First-principles data

According to HSE06, silver copper bromide (Ag₄CuBr₅) (space group R3m) has a crystal density of 5.040 g/cc, a mean nearest-neighbour distance of 2.644 Å, a lattice parameter a of 4.329 Å, a c of 54.47 Å and an average nearest-neighbor distance at the 4-coordinate Ag site of 2.710 Å.
At the r²SCAN level, AgCu3Se2 (space group C2/m) shows a crystal density of 7.237 g/cc, a mean nearest-neighbour distance of 2.471 Å, a lattice parameter a of 15.16 Å, a b lattice parameter of 3.899 Å, a c of 8.519 Å and a lattice parameter β (conventional cell) of 123.7 degrees.
At the rVV10 level, NbMo2Te6 (space group C2/m) shows a crystal density of 7.077 g/cc, a mean nearest-neighbour distance of 2.763 Å, a lattice parameter a of 17.82 Å, a b lattice parameter of 3.615 Å, a c of 8.320 Å and a lattice parameter β (conventional cell) of 113.1 degrees.
According to r²SCAN, VTi₃SiC₂ (space group Cmcm) has a crystal density of 4.804 g/cc, a mean nearest-neighbour distance of 2.130 Å, a lattice parameter a of 3.155 Å, a b lattice parameter of 10.25 Å, a c of 10.55 Å and an average nearest-neighbor distance at the 2-coordinate V site of 2.031 Å.
At the r²SCAN level, zirconium palladium silicide (Zr₂PdSi₂) (space group Immm) shows a crystal density of 6.743 g/cc, a mean nearest-neighbour distance of 2.556 Å, a lattice parameter a of 3.810 Å, a b lattice parameter of 5.407 Å, a c of 8.248 Å and a shortest interatomic distance involving Pd of 2.436 Å.
According to r²SCAN, copper indium sulfide (space group Aem2) has a crystal density of 4.730 g/cc, a mean nearest-neighbour distance of 2.337 Å, a lattice parameter a of 7.841 Å, a b lattice parameter of 7.850 Å and a c of 11.06 Å. Experimentally, CuInS2 (chalcopyrite, I-42d) has a density of 4.75 g/cm³.
At the r²SCAN level, AlGa₂NAs₂ (space group P3m1) shows a crystal density of 4.867 g/cc, a mean nearest-neighbour distance of 2.193 Å, a lattice parameter a of 3.752 Å, a c of 18.49 Å and an average nearest-neighbor distance at the 4-coordinate As site of 2.390 Å.
According to r²SCAN, intermetallic ZrTaCoNi₃ (space group Cc) has a crystal density of 10.69 g/cc, a mean nearest-neighbour distance of 2.490 Å, a lattice parameter a of 8.370 Å, a b lattice parameter of 4.816 Å, a c of 8.288 Å and a lattice parameter β (conventional cell) of 109.3 degrees.
At the r²SCAN level, potassium mercury tin sulfide (K₂HgSnS₄) (space group C2) shows a crystal density of 3.898 g/cc, a mean nearest-neighbour distance of 2.595 Å, a lattice parameter a of 10.09 Å, a b lattice parameter of 8.321 Å, a c of 7.154 Å and a lattice parameter β (conventional cell) of 131.8 degrees.
According to r²SCAN+rVV10, lead nickel bromide (PbNi₂Br₆) (space group P3̄1m) has a crystal density of 5.342 g/cc, a mean nearest-neighbour distance of 2.628 Å, a lattice parameter a of 6.724 Å, a c of 6.384 Å and an average nearest-neighbor distance at the 6-coordinate Pb site of 2.970 Å.
According to r²SCAN, Al6PAs2Sb3 (space group Cm) has a crystal density of 3.828 g/cc, a mean nearest-neighbour distance of 2.490 Å, a lattice parameter a of 21.66 Å, a b lattice parameter of 4.167 Å, a c of 7.219 Å and a lattice parameter β (conventional cell) of 109.4 degrees.
At the PBEsol level, intermetallic Mg₃Y₂CuAu (space group P1) shows a crystal density of 5.360 g/cc, a mean nearest-neighbour distance of 2.832 Å, a lattice parameter a of 5.647 Å, a b lattice parameter of 8.269 Å and a c of 10.98 Å.
At the PBEsol level, InCdAsTe (space group R3m) shows a crystal density of 5.738 g/cc, a mean nearest-neighbour distance of 2.668 Å, a lattice parameter a of 4.417 Å, a c of 22.08 Å and an average nearest-neighbor distance at the 4-coordinate As site of 2.650 Å.
At the rev-vdW-DF2 level, V₃S₃Se₂Te (space group P3m1) shows a crystal density of 5.129 g/cc, a mean nearest-neighbour distance of 2.439 Å, a lattice parameter a of 3.284 Å, a c of 18.53 Å and a V-site bond distance averaged over the first neighbor shell of 2.412 Å.
At the r²SCAN level, MoPdB2 (space group Pnma) shows a crystal density of 8.713 g/cc, a mean nearest-neighbour distance of 2.039 Å, a lattice parameter a of 5.277 Å, a b lattice parameter of 3.157 Å, a c of 10.25 Å and an average nearest-neighbor distance at the 5-coordinate Pd site of 2.291 Å.
At the r²SCAN level, Ag₂SbGaSe₄ (space group Aem2) shows a crystal density of 5.372 g/cc, a mean nearest-neighbour distance of 2.501 Å, a lattice parameter a of 8.425 Å, a b lattice parameter of 8.963 Å and a c of 11.84 Å.